Calculated properties

At the r²SCAN level, triclinic PbAl₁₁Ru₂ (space group P1) (far pair) shows a shortest distance between the two Pb atoms of 3.709 Å.